Calculations on a surface Ga atom (bonded to 3 O, and to Cl of the adsorbate; 0.2 Å below the adsorbate-free surface's top heavy atom; one of 2 alike) beside reacted BCl3 (split into BCl2 (on Ga and O) and Cl (on Ga)) on bare β-Ga2O3(010) (coverage 0.73 per nm²) with PBEsol ΔSCF on r²SCAN+rVV10 geometries (remark: its lab check passed, but had no case like this; the surface is metastable, as it has a lower form; other products may be lower) yield a Ga 2p3/2 relative binding energy (substrate line set to zero) of 0.13 eV.